Calculated properties

Q: What does DFT-HSE06 give for the (11-20) facet of Hf2CSn (R3m) (8.2 Å thin film)?
A: The theoretical band gap is 0.00 eV.

Task: estimate the DFT-PBEsol result for a slab model of the (101) surface of lanthanum oxybromide (~14 Å thick, outermost La replaced by Sb).
Answer: mean distance to the nearest neighbour 2.513 Å, height between the outermost atoms 12.79 Å and distance from a replaced site to the nearest atom of the rest of the film 2.017 Å

Task: estimate the DFT-PBEsol result for the (100) facet of Na2HgSnSe4 (I-4) (6.7 Å thin film).
Answer: theoretical smallest direct gap 2.084 eV

Q: What does DFT-PBEsol give for a neutral Ge vacancy defect (VGe) (site 4 of 8) in Ge2SSe (Cm) (supercell size: 48 atoms)?
A: The mean outward shift of the defect site's first shell of neighbours is 0.043 Å and the largest shift of a host atom is 0.190 Å.

Q: What does BEEF-vdW give for the (11-20) surface of Ba2AuP (R3m) (9.1 Å film) (remark: doubtful: it includes the strain energy of another functional's geometry)?
A: The surface energy is 0.51 J/m2.

Task: estimate the DFT (LDA) result for O at the F position (OF) in Rb2CaZnF6 (Fm-3m) (1 out of 24) (remark: doubtful: it includes the strain energy of another functional's geometry).
Answer: substitution energy 4.30 eV

Task: estimate the PET-OMat-S (machine-learned potential) result for HfMn2Pt9 (P4/mmm).
Answer: bulk modulus 193 GPa

Task: estimate the DFT-PBEsol result for the (110) facet of MoGeSi (P4/mmm) (6.9 Å thin film).
Answer: surface energy 2.17 J/m2

Task: estimate the vdW-DF-C09 result for Ga at the Au position (Ga(Au)) in V4AuC3 (P6_3/mmc) (Ga doping level: 25%).
Answer: density of states within about 0.4 eV of the Fermi level 0.531 states/eV per atom

Task: estimate the r2SCAN+SOC result for La2Zn6SiGe (Amm2).
Answer: density of states within about 0.4 eV of the Fermi level 0.264 states/eV per atom and energy of mixing from LaZn3Si and LaZn3Ge in the I4mm structure -0.059 meV/atom

Q: What does HSE06+D3 give for Zr2TiS4Se2 (Cm)?
A: The mean distance from Zr to its 6 nearest neighbours is 2.596 Å.

Task: estimate the vdW-DF2 result for Cd substituting for Ag in B11 TiAg (P4/nmm) (1 in 16).
Answer: substitution energy 0.12 eV